Calculated properties

| Crystal | Symmetry | System | Theory | Remark | Surface formation energy [J m-2] |
|---|---|---|---|---|---|
| Mn2 Pd3(101) surface | No. 139 | 9.0 Å thin film | HSE06 | not the ground state; doubtful: it includes the strain energy of another functional's geometry | 1.55 |